DFT results

Task: estimate the DFT (r2SCAN) result for an O atom (bonded to 4 In; 2.73 Å from the defect) at an O vacancy holding one H (charge -1; as H on metal; the missing O was bonded to 3 In and 1 Zn; nearest metals In at 1.8 Å, In at 2.3 Å, Zn at 2.7 Å, In at 3.7 Å and In at 3.8 Å) in amorphous indium-zinc oxide (2:1 In:Zn) (remark: such values missed their lab check; a learned potential made the glass; it may ionize in a larger cell; metals trap two of the electrons, and in HSE06 such forms are almost never as stable as charge +1).
Answer: ¹⁷O quadrupolar coupling constant C_Q 2.27 MHz and electric-field-gradient (EFG) asymmetry η 0.66

Task: estimate the DFT (r2SCAN) result for an O atom (bonded to 2 In and 2 Zn; 3.59 Å from the defect) at interstitial H (charge -1; as H on metal; nearest metals Zn at 1.9 Å, In at 1.9 Å, Zn at 2.1 Å, Zn at 2.2 Å and In at 3.4 Å) in amorphous In-Ga-Zn oxide (In:Ga:Zn = 2:1:3) (remark: such values missed their lab check; a learned potential made the glass; usually not the lowest form at this charge; includes a lasting rearrangement of the glass).
Answer: ¹⁷O quadrupolar coupling constant C_Q 3.20 MHz and electric-field-gradient (EFG) asymmetry η 0.34

Q: What does LAK on r2SCAN geometries give for an O atom (bonded to 1 In, 2 Ga and 1 Zn; 3.94 Å from the defect) at an O vacancy holding one H (charge -1; as H on metal; the missing O was bonded to 1 In, 2 Ga and 1 Zn; nearest metals Zn at 2.1 Å, In at 2.2 Å, Ga at 2.2 Å, Ga at 2.8 Å and Zn at 3.1 Å) in a-InGaZnO (In:Ga:Zn = 1:4:1) (remark: such values missed their lab check; a learned potential made the glass; it may ionize in a larger cell; metals trap two of the electrons, and in HSE06 such forms are almost never as stable as charge +1; the sign means little, as η is near 1)?
A: The ¹⁷O quadrupolar coupling constant C_Q is 1.30 MHz.

Task: estimate the HSE06 on r2SCAN geometries result for an O atom (bonded to 4 In; 3.83 Å from the defect) at interstitial H (charge +1; as a hydroxyl; nearest metals In at 2.7 Å, In at 2.7 Å, In at 2.8 Å, Ga at 3.1 Å and In at 3.5 Å) in amorphous indium-gallium oxide (3:1 In:Ga) (remark: such values missed their lab check; a learned potential made the glass).
Answer: ¹⁷O quadrupolar coupling constant C_Q 3.40 MHz

Q: What does HSE06 on r2SCAN geometries give for an O atom (bonded to 2 In and 2 Zn; 2.94 Å from the defect) at interstitial H (charge -1; as a hydroxyl; nearest metals Zn at 2.5 Å, Zn at 2.5 Å, In at 2.7 Å, In at 2.9 Å and Zn at 3.0 Å) in amorphous indium-zinc oxide (1:2 In:Zn) (remark: such values missed their lab check; a learned potential made the glass; it may ionize in a larger cell; metals trap two of the electrons, and in HSE06 such forms are almost never as stable as charge +1; includes a lasting rearrangement of the glass)?
A: The ¹⁷O quadrupolar coupling constant C_Q is -3.54 MHz.

Task: estimate the LAK on r2SCAN geometries result for an O atom (bonded to 2 Ga and 1 Zn; 3.79 Å from the defect) at interstitial H (charge -1; as a hydroxyl; nearest metals Zn at 2.3 Å, Zn at 2.4 Å, Zn at 2.4 Å, Zn at 2.7 Å and Ga at 2.9 Å) in amorphous gallium-zinc oxide (1:2 Ga:Zn) (remark: such values missed their lab check; a learned potential made the glass; it may ionize in a larger cell; metals trap two of the electrons, and in HSE06 such forms are almost never as stable as charge +1; includes a lasting rearrangement of the glass).
Answer: ¹⁷O quadrupolar coupling constant C_Q 3.71 MHz

Task: estimate the LAK on r2SCAN geometries result for an O atom (bonded to 1 In and 2 Zn at 1.92 to 2.06 Å) in a-InGaZnO (In:Ga:Zn = 5:1:6) (quenched structure 5, no defects) (remark: such values missed their lab check; a learned potential made the glass).
Answer: ¹⁷O quadrupolar coupling constant C_Q 4.45 MHz

Q: What does DFT (r2SCAN) give for an O atom (bonded to 2 In and 1 Ga; to 4 In without the defect; 3.55 Å from the defect) at interstitial H (charge -1; as a hydroxyl; nearest metals In at 2.4 Å, In at 2.5 Å, In at 2.5 Å, In at 2.6 Å and Ga at 3.0 Å) in amorphous indium-gallium oxide (2:1 In:Ga) (remark: such values missed their lab check; a learned potential made the glass; metals trap two of the electrons, and in HSE06 such forms are almost never as stable as charge +1; includes a lasting rearrangement of the glass)?
A: The ¹⁷O quadrupolar coupling constant C_Q is 4.39 MHz and the electric-field-gradient (EFG) asymmetry η is 0.09.

Task: estimate the DFT (r2SCAN) result for an O atom (bonded to 3 In; 2.69 Å from the defect) at an O vacancy holding one H (charge +1; as H on metal; the missing O was bonded to 4 In; nearest metals In at 2.2 Å, In at 2.3 Å, In at 2.3 Å, In at 2.6 Å and In at 3.9 Å) in non-crystalline In2O3 (remark: such values missed their lab check; a learned potential made the glass).
Answer: ¹⁷O quadrupolar coupling constant C_Q -2.55 MHz and electric-field-gradient (EFG) asymmetry η 0.56

Q: What does DFT (r2SCAN) give for an O atom (bonded to 4 Zn; 3.39 Å from the defect) at an O vacancy holding one H (charge -1; as H on metal; the missing O was bonded to 2 In and 2 Zn; nearest metals Zn at 2.1 Å, In at 2.2 Å, In at 2.3 Å, Zn at 2.8 Å and Zn at 3.0 Å) in amorphous indium-zinc oxide (1:3 In:Zn) (remark: such values missed their lab check; a learned potential made the glass; it may ionize in a larger cell; metals trap two of the electrons, and in HSE06 such forms are almost never as stable as charge +1)?
A: The ¹⁷O quadrupolar coupling constant C_Q is 2.45 MHz and the electric-field-gradient (EFG) asymmetry η is 0.73.

Q: What does LAK on r2SCAN geometries give for an O atom (bonded to 2 In and 1 Ga; 3.00 Å from the defect) at interstitial H (charge -1; as a hydroxyl; nearest metals In at 2.6 Å, Zn at 2.6 Å, In at 2.7 Å, Ga at 2.8 Å and Ga at 3.0 Å) in a-InGaZnO (In:Ga:Zn = 3:2:1) (remark: such values missed their lab check; a learned potential made the glass; it may ionize in a larger cell; metals trap two of the electrons, and in HSE06 such forms are almost never as stable as charge +1; the sign means little, as η is near 1)?
A: The ¹⁷O quadrupolar coupling constant C_Q is -4.84 MHz.

Task: estimate the HSE06 on r2SCAN geometries result for an O atom (bonded to 3 Ga; 3.33 Å from the defect) at an O vacancy holding one H (charge +1; as H on metal; the missing O was bonded to 3 Ga; nearest metals Ga at 1.9 Å, Ga at 2.0 Å, Ga at 2.4 Å, Ga at 2.8 Å and Ga at 3.6 Å) in non-crystalline Ga2O3 (remark: such values missed their lab check; a learned potential made the glass).
Answer: ¹⁷O quadrupolar coupling constant C_Q 6.43 MHz